Formula & Space group & Functional & Remark & Formation enthalpy [eV per atom] \\
\hline
cubic W$_6$PtAl & Pm-3 & revPBE & doubtful: it includes the strain energy of another functional's geometry & -0.03 \\
VReS2Se2 & P3m1 & PBE+D3(BJ) & - & -0.57 \\
orthorhombic SbB$_5$P$_6$ & Amm2 & optB88-vdW & - & 0.41 \\
rhombohedral Sr$_3$CoIrO$_6$ & R-3c & DFT-PBE & doubtful: it includes the strain energy of another functional's geometry & -2.04 \\